{"formula": "CsGeTaS5", "sg": "P-1", "observed": "density 4.363 g/cm³ (triclinic, calculated from X-ray cell)", "xc": "r2SCAN", "D_calc [g/cm^3]": 4.11, "formation energy with respect to competing phases [meV per atom]": -14, "cohesive energy per atom [eV atom⁻¹]": 4.44}
{"formula": "Sn3W(PO4)6", "sg": "R3", "xc": "r2SCAN+rVV10", "D_calc [g/cm^3]": 4.00, "formation energy with respect to competing phases [meV per atom]": 7, "cohesive energy per atom [eV atom⁻¹]": 5.47}
{"formula": "Ti₄ZrSr₅O₁₅", "sg": "#166", "xc": "HSE06", "D_calc [g/cm^3]": 5.20, "formation energy with respect to competing phases [meV per atom]": 14}
{"formula": "Ti₄Fe₂MgCaO₁₂", "sg": "#71", "xc": "r2SCAN+U", "D_calc [g/cm^3]": 4.46, "formation energy with respect to competing phases [meV per atom]": 42}
{"formula": "I-Cu2MoS4", "sg": "I-42m", "xc": "r2SCAN+rVV10", "D_calc [g/cm^3]": 4.02, "formation energy with respect to competing phases [meV per atom]": 69, "cohesive energy per atom [eV atom⁻¹]": 4.32}
{"formula": "HgLi₂SiO₄", "sg": "#121", "xc": "r2SCAN", "D_calc [g/cm^3]": 5.75, "formation energy with respect to competing phases [meV per atom]": 22, "cohesive energy per atom [eV atom⁻¹]": 4.59}
{"formula": "GaZr₂N", "sg": "#194", "xc": "r2SCAN", "D_calc [g/cm^3]": 6.87, "formation energy with respect to competing phases [meV per atom]": 67, "Fermi-level density of states [per eV per atom]": 0.31}
{"formula": "CdZn4Te5", "sg": "I-4", "xc": "r2SCAN", "D_calc [g/cm^3]": 5.64, "formation energy with respect to competing phases [meV per atom]": 4, "cohesive energy per atom [eV atom⁻¹]": 2.39}
{"formula": "HoNaSe₂", "sg": "#166", "xc": "r2SCAN", "D_calc [g/cm^3]": 5.69, "formation energy with respect to competing phases [meV per atom]": -147}
{"formula": "Hf6Cu7Zn16", "sg": "Fm-3m", "xc": "r2SCAN", "D_calc [g/cm^3]": 10.05, "formation energy with respect to competing phases [meV per atom]": -18, "cohesive energy per atom [eV atom⁻¹]": 3.32, "Fermi-level density of states [per eV per atom]": 0.46}
{"formula": "KLiZn3O4", "sg": "Cm", "xc": "r2SCAN", "D_calc [g/cm^3]": 4.61, "formation energy with respect to competing phases [meV per atom]": -6, "cohesive energy per atom [eV atom⁻¹]": 3.71}
{"formula": "Hf2VIr3", "sg": "R-3m", "xc": "r2SCAN", "D_calc [g/cm^3]": 16.71, "formation energy with respect to competing phases [meV per atom]": 37, "cohesive energy per atom [eV atom⁻¹]": 7.33, "Fermi-level density of states [per eV per atom]": 0.78}